Simulation summary

At the HSE06 on r2SCAN geometries level, a Zn atom (neighbours O at 2.01, 2.01, 2.05 and 2.12 Å; nearest metal Ga at 2.68 Å; 2.0 Å from the defect) at an O vacancy (charge +1; the missing O was bonded to 2 Ga and 1 Zn; nearest metals Ga at 1.8 Å, Zn at 2.0 Å, Ga at 2.6 Å, Ga at 3.0 Å and Zn at 3.5 Å) in melt-quenched amorphous InGaZnO4 (quench rate 3 K/ps) (remark: a learned potential made the glass; this form is never the stable one in HSE06) shows a Ns↑ − Ns↓ in the atom's PAW sphere of 0.009 electrons, a p-orbital spin population in the atom's PAW sphere of 0.012 electrons and a net spin of d character in the atom's projector augmented-wave sphere of 0.005 electrons.